First-principles data

## substitutional nitrogen impurity (N_O) in amorphous InGaZnO4, O site originally coordinated by Zn (1.91 Å) and three In (2.09, 2.18, 2.27 Å), EF at the CBM, referenced to ½N2 and ½O2
HSE06 (relaxed in HSE06) results
remark: a learned potential made the glass; not checked against measurements, and a related check on crystals missed; one site in one model
energy of formation for charge state +1: 6.62 eV
energy of formation for charge state 0: 4.85 eV
energy of formation for charge state -1: 3.60 eV

## SiH adsorbed on Ru(0001)
rev-vdW-DF2 results
remark: this method missed its lab check
reaction energy of formation from gaseous SiH4 and gaseous H2: -1.64 eV

## CH2OH on F/Mo(110) at an F precoverage of 10.7 atoms/nm², periodic surface cell of 1.12 square nanometres
RPBE//rev-vdW-DF2 results
remark: the same calculation in rev-vdW-DF2 missed its lab check on clean surfaces; the layer rearranges into a higher form than its reference, and a lower one may exist; the layer has a lower arrangement that the search missed
formation energy relative to CH4(g), H2O(g) and H2(g): 1.60 eV
change in adsorbate binding energy from the clean surface (positive = weakened, negative = strengthened): 0.27 eV